Calculated properties

GST124 (GeSb$_2$Te$_4$) (space group R-3m) (uniaxial strain ε = +1% along [1-100]) was studied in SevenNet-l3i5 (machine-learned potential), where its cell volume per atom equals 30.7 Å³ per atom.
Sn2WTeS8 (space group Pmm2) was studied in PET-OMat-S (machine-learned potential) (remark: doubtful: the cells may differ in a second way, such as a distortion that only some of them made, so their differences needn't come from the stated change), where its formation enthalpy equals -0.06 eV atom⁻¹.